{"compound": "hexagonal Sr₃GaN₃", "space_group": "P6₃/m", "system": "at 600 K", "method": "r²SCAN", "median heat-carrier MFP [nm]": 22, "median group speed of heat-conducting phonon modes [km/s]": 2.8, "thermal-conductivity-weighted median phonon lifetime [ps]": 6.9}